First-principles data

Mn13Si3 (space group P4mm) by DFT-r2SCAN → minimum Mn–Mn interatomic distance 2.52 Å, Mn–Si nearest-neighbor distance 2.57 Å
LiGdPdSn (space group #216) by DFT-r2SCAN → Gd–Pd nearest-neighbor distance 2.92 Å, Li–Gd nearest-neighbor distance 2.92 Å, Li–Sn nearest-neighbor distance 2.92 Å
V2CrNi6 (space group #12) by DFT-r2SCAN → V–Ni nearest-neighbor distance 2.42 Å, Cr–Ni nearest-neighbor distance 2.49 Å
AgCd2AlSe4 (space group I-42m) by r2SCAN+rVV10 → Al–Se nearest-neighbor distance 2.39 Å, Cd–Se nearest-neighbor distance 2.64 Å, Ag–Se nearest-neighbor distance 2.66 Å
Sc4IrAl12 (space group #229) by DFT-r2SCAN → Ir–Al nearest-neighbor distance 2.41 Å, minimum Al–Al interatomic distance 2.74 Å, Sc–Al nearest-neighbor distance 2.96 Å
La2MnSbO7 (space group #74) by r2SCAN+U → Mn–O nearest-neighbor distance 1.98 Å, Sb–O nearest-neighbor distance 1.98 Å, La–O nearest-neighbor distance 2.28 Å
Mo5Cr (space group #65) by DFT-r2SCAN → Mo–Cr nearest-neighbor distance 2.67 Å, minimum Mo–Mo interatomic distance 2.67 Å
CsSrSbSe4 (space group P21/m) by r2SCAN+rVV10 → Sb–Se nearest-neighbor distance 2.47 Å, Sr–Se nearest-neighbor distance 3.15 Å, Cs–Se nearest-neighbor distance 3.54 Å
CsCoUS3 (space group #63) by r2SCAN+rVV10 → Co–S nearest-neighbor distance 2.27 Å, U–S nearest-neighbor distance 2.69 Å, Cs–S nearest-neighbor distance 3.46 Å
C14H10N2O4W (space group C2/c) by r2SCAN+rVV10 → H–C nearest-neighbor distance 1.08 Å, C–O nearest-neighbor distance 1.16 Å, N–C nearest-neighbor distance 1.35 Å, W–C nearest-neighbor distance 1.96 Å
InMo6Se4S4 (space group #1) by DFT-r2SCAN → Mo–S nearest-neighbor distance 2.41 Å, Mo–Se nearest-neighbor distance 2.53 Å, In–S nearest-neighbor distance 2.59 Å
CsBaFe2Cl8 (space group #12) by r2SCAN+U+rVV10 → Fe–Cl nearest-neighbor distance 2.22 Å, Ba–Cl nearest-neighbor distance 3.10 Å, Cs–Cl nearest-neighbor distance 3.49 Å
Pr2CBr (space group #194) by DFT-r2SCAN → Pr–C nearest-neighbor distance 2.62 Å, Pr–Br nearest-neighbor distance 3.25 Å
Cs3Sm2TbTe6 (space group #12) by r2SCAN+rVV10 → Tb–Te nearest-neighbor distance 3.11 Å, Sm–Te nearest-neighbor distance 3.15 Å, Cs–Te nearest-neighbor distance 3.77 Å
Tl2Fe2Br7 (space group Cm) by r2SCAN+U+rVV10 → Fe–Br nearest-neighbor distance 2.36 Å, Tl–Br nearest-neighbor distance 3.24 Å
Fe3RhPd4 (space group #51) by DFT-r2SCAN → Fe–Pd nearest-neighbor distance 2.64 Å, Fe–Rh nearest-neighbor distance 2.66 Å, minimum Pd–Pd interatomic distance 2.67 Å, minimum Fe–Fe interatomic distance 2.69 Å
SrZnPuO5 (space group C2/c) by r2SCAN+U → Zn–O nearest-neighbor distance 1.93 Å, Pu–O nearest-neighbor distance 1.98 Å, Sr–O nearest-neighbor distance 2.45 Å
HfTi2Rh3 (space group P4/mmm) by DFT-r2SCAN → Ti–Rh nearest-neighbor distance 2.61 Å, Hf–Rh nearest-neighbor distance 2.91 Å
C8H20AgBiI5N (space group #2) by r2SCAN+rVV10 → C–H nearest-neighbor distance 1.09 Å, C–N nearest-neighbor distance 1.51 Å, Ag–I nearest-neighbor distance 2.82 Å, Bi–I nearest-neighbor distance 2.90 Å
Sr5Ag2F12 (space group #12) by DFT-r2SCAN → Sr–F nearest-neighbor distance 2.34 Å, Ag–F nearest-neighbor distance 2.39 Å
BaMg2PtGa (space group #107) by DFT-r2SCAN → Pt–Ga nearest-neighbor distance 2.56 Å, Mg–Pt nearest-neighbor distance 2.75 Å, Ba–Ga nearest-neighbor distance 3.46 Å
CuWO4 (space group P-1) by r2SCAN+U → W–O nearest-neighbor distance 1.74 Å, Cu–O nearest-neighbor distance 1.92 Å
MgNiIn5 (space group #123) by DFT-r2SCAN → Ni–In nearest-neighbor distance 2.70 Å, Mg–In nearest-neighbor distance 3.16 Å
Ca3In4Sn (space group #63) by DFT-r2SCAN → minimum In–In interatomic distance 2.88 Å, In–Sn nearest-neighbor distance 2.90 Å, Ca–Sn nearest-neighbor distance 3.28 Å, Ca–In nearest-neighbor distance 3.39 Å